First-principles data

| formula | symmetry | case | functional | computed energy band gap [eV] |
|---|---|---|---|---|
| BaLaNO | R3m | +1.5% biaxial strain in the (10-10) plane, other dimensions held | TM | 1.0 |
| YLiSTe | R-3m | - | HSE12 | 3.1 |